We ran DFT (r2SCAN) on the (10-12) surface plane of N1 Ti2 Zr1 in P6_3/mmc, #194 and found that its surface formation energy is 1.93 J/m^2.